Simulation summary

## Zr5NbFe4 [P4/mmm]
r2SCAN results
density of states at the Fermi energy: 0.64 per eV per atom

## SmMn<sub>6</sub>Ge<sub>6</sub> [P6/mmm]
r2SCAN results
density of states at the Fermi energy: 0.29 per eV per atom